At the DFT-LDA level, the (001) surface of yttrium selenide Y2Se3 (No. 70) (6.0 Å film) shows a computed Eg (direct) of 1.672 eV.
At the r²SCAN level, Ce-site La in MgCu2-type CePt2 (25% La) shows an electronic density of states near the Fermi level (within about 0.4 eV) of 0.788 states/eV per atom and a spin polarization near the Fermi level of 38.65 %.
According to MS-B86bl, Sc substituting for Zr in CaY2ZrP4 (P2/m) (1 in 4) has an electronic density of states near the Fermi level (within about 0.4 eV) of 0.193 states/eV per atom.
At the GGA-PBEsol level, FeIr2 (C2/c) shows an electronic density of states near the Fermi level (within about 0.4 eV) of 1.145 states/eV per atom and a largest single-site spin moment (m_max) of 2.011 Bohr magnetons.
According to rev-vdW-DF2, Ba3SeTe2 (No. 164) has a hole effective mass mh* harmonically averaged over directions of 0.332 m0.
At the GGA-PBEsol level, a (10-10)-oriented film of Y-Pt-In-Al compound Y2Pt4InAl (about 8 Å thick, with Co for the outermost Pt) shows an electronic density of states near the Fermi level (within about 0.2 eV) of 0.960 states/eV per atom, a spin polarization near the Fermi level of -41.21 % and a largest single-site spin moment (m_max) of 1.198 Bohr magnetons.
At the HSE12+SOC level, the (010) surface of BiSO3F (P21/m) (3.5 Å film) (remark: doubtful: it includes the strain energy of another functional's geometry) shows a γ_surf of 0.29 J m-2.
At the PBEsol+DMFT level, the Fe-Co compound FeCo7 (No. 225) shows a largest local d moment surviving at long times in the paramagnet of 1.924 Bohr magnetons and a largest unscreened (instantaneous) d-shell local moment of 2.426 Bohr magnetons.
According to GGA-PBEsol, a (100) film of CsK2Au2 (about 10 Å thick (on the ordered crystal's own axes)) has an electronic density of states near the Fermi level (within about 0.2 eV) of 0.494 states/eV per atom.
At the GGA-PBEsol level, V5Mo (Cmmm) shows a cell volume per atom of 13.3 Å³ per atom.
According to HSE, KScSeTe (No. 160) has a lattice constant a of 4.136 angstrom, a c-axis lattice parameter of 23.69 angstrom, a theoretical density of 4.125 g/cc, an average nearest-neighbor distance of 2.942 angstrom and a minimum nearest-neighbour distance of 2.771 angstrom.
At the r²SCAN level, the (001) surface of Pb5S4Se (No. 87) (11.9 Å film) shows a γ_surf of 0.18 J m-2.
At the vdW-DF-cx level, K2FeO6I (No. 225) (remark: not the ground state) shows a largest single-site spin moment (m_max) of 3.831 Bohr magnetons.
At the PET-OMat-S (machine-learned potential) level, HfTaSi2C4 (No. 156) shows a C44 of 31.37 GPa, a Poisson's ratio (Voigt–Reuss–Hill average) of 0.335, a vL (polycrystal) of 5.958 km s⁻¹, a vt (polycrystal) of 2.966 km s⁻¹ and an elastic Debye temperature θD of 423.5 K.
According to GGA-PBEsol, the Y-Au-Zn compound Y3AuZn2 (No. 164) has a C33 of 126.2 GPa, a C44 of 29.70 GPa, a Poisson's ratio (Voigt–Reuss–Hill average) of 0.313, a vL (polycrystal) of 4.010 km s⁻¹, a vt (polycrystal) of 2.093 km s⁻¹ and an elastic Debye temperature θD of 248.7 K.
According to HSE, the (010) surface of imiterite (Ag2HgS2) (No. 14) (3.9 Å film) has a γ_surf of 0.42 J m-2.